Simulation summary

RuAl [Pm-3m, No. 221], random substitution of aluminum by molybdenum, Al-site fraction 24%, overall site fraction 11.8/100; GGA-PBEsol; Fermi-level DOS per atom: 0.39 states/(eV atom)
IrAl [Pm-3m, No. 221], unsupported 0.45-nm-thick nanosheet with (100) faces, made, 3-atomic-layer slab with two Al-terminated surfaces; r²SCAN; Fermi-level DOS per atom: 0.625 states/(eV atom)
Ir [Fm-3m, No. 225], unsupported 4.04-nm-thick nanosheet with (100) faces, made, 21 ML thick; r²SCAN (remark: a lower magnetic state may have been missed); Fermi-level DOS per atom: 0.913 states/(eV atom)
Al3Sc [Pm-3m, No. 221], freestanding [110]-oriented nanowire, 1.16 nm in diameter,, 36 atoms per unit cell, composition Al27Sc9; r²SCAN; Fermi-level DOS per atom: 0.602 states/(eV atom)
Mo [Im-3m, No. 229], unsupported 0.67-nm-thick nanosheet with (110) faces, made, slab of 3 atomic layers, ordered F adlayer (7.1 atoms/nm²) on the top surface; r²SCAN; DOS at EF per conductor atom: 0.647 states/(eV atom)
NiSi [Pnma, No. 62], randomly located oxygen interstitial defects (O_i), 6.2 for every 100 atomic sites of the perfect crystal; LDA on PBEsol geometries (remark: a cell changed shape, which a film might not allow; not fully relaxed); Fermi-level DOS per atom: 0.31 states/(eV atom)
Cu [Fm-3m, No. 225], unsupported 3.92-nm-thick nanosheet with (111) faces, made, 19 ML thick; r²SCAN; Fermi-level DOS per atom: 0.288 states/(eV atom)
CoSi2 [Fm-3m], free-standing 0.61 nm thick (111) film, 6 atomic layers, both faces Si-terminated and cut 0.77 Å above the next Co layer, with 8.2 Cl atoms/nm² adsorbed in an ordered layer on the top face; RPBE on rescaled r2SCAN geometries; DOS at EF per conductor atom: 0.251 states/(eV atom)
PtAl [P213, No. 198], freestanding [111]-oriented nanowire, 0.42 nm in diameter,, 8 atoms per unit cell, composition Al4Pt4; PBEsol + non-self-consistent spin-orbit coupling on rescaled r2SCAN geometries (remark: partly reconstructed from the ideal cut); broadened density of states at the Fermi level (EF in the band gap): 0.0044 states/(eV atom)
CoAl [Pm-3m, No. 221], unsupported 1.84-nm-thick nanosheet with (100) faces, made, 13-atomic-layer slab with two Al-terminated surfaces; GGA-PBEsol; Fermi-level DOS per atom: 0.473 states/(eV atom)
NbAs [I41md], free-standing 0.59 nm thick (001) film, 4 atomic layers, unlike faces with the top one Nb-terminated, with 8.3 Cl atoms/nm² adsorbed in an ordered layer on the top face; r²SCAN; DOS at EF per conductor atom: 0.626 states/(eV atom)
Au [Fm-3m, No. 225], unsupported 2.38-nm-thick nanosheet with (111) faces, made, 10 ML thick; RPBE on rescaled r2SCAN geometries; Fermi-level DOS per atom: 0.302 states/(eV atom)
NiSi2 [Fm-3m, No. 225], unsupported 0.62-nm-thick nanosheet with (111) faces, made, 6 atomic layers, Si termination top and bottom, bulk-truncated d12(Si–Ni) = 0.78 Å, ordered H adatoms (8 nm⁻²) on the top face only; r²SCAN (remark: magnetic here, unlike the bulk, perhaps spuriously); DOS at EF per conductor atom: 0.305 states/(eV atom)
TiSi2 [Fddd, No. 70], randomly located nitrogen interstitial defects (N_i), 2.9 for every 100 atomic sites of the perfect crystal; GGA-PBEsol; Fermi-level DOS per atom: 0.34 states/(eV atom)
MoSi2 [I4/mmm, No. 139], unsupported 1.17-nm-thick nanosheet with (001) faces, made, 9 atomic layers, Si termination top and bottom, bulk-truncated d12(Si–Mo) = 1.29 Å, ordered Cl adatoms (9.7 nm⁻²) on the top face only; PBEsol on rescaled r2SCAN geometries; DOS at EF per conductor atom: 0.356 states/(eV atom)
Pt [Fm-3m, No. 225], unsupported 1.81-nm-thick nanosheet with (111) faces, made, 8 ML thick; RPBE on rescaled PBEsol geometries; Fermi-level DOS per atom: 2.39 states/(eV atom)
NiAl [Pm-3m, No. 221], randomly located nitrogen interstitial defects (N_i), 11.8 for every 100 atomic sites of the perfect crystal; GGA-PBEsol; Fermi-level DOS per atom: 0.36 states/(eV atom)
YAl [Cmcm, No. 63], site-exchange disorder, chemical long-range order 0.00 on a scale from 0 for random to 1 for ordered; r2SCAN on PBEsol geometries (remark: even the perfect host changes shape in PBEsol, so it may not keep this structure; the lattice partly rebuilt itself on relaxing; a cell changed shape, which a film might not allow); Fermi-level DOS per atom: 0.74 states/(eV atom); E − E_perfect per atom: 0.169 eV per atom
W80C20 (amorphous), quenched from the melt; r2SCAN on PBEsol geometries (remark: a learned potential made the glass); DOS(EF): 0.52 states/(eV atom)
WSi2 [I4/mmm], free-standing 0.48 nm diameter [110] nanowire, 6 atoms per repeat, as W2Si4; PBEsol on rescaled r2SCAN geometries (remark: partly reconstructed from the ideal cut; run without spin, though it may be magnetic); Fermi-level DOS per atom: 0.541 states/(eV atom)
Al [Fm-3m, No. 225], randomly located nitrogen interstitial defects (N_i), 5.8 for every 100 atomic sites of the perfect crystal; LDA on PBEsol geometries; Fermi-level DOS per atom: 0.38 states/(eV atom)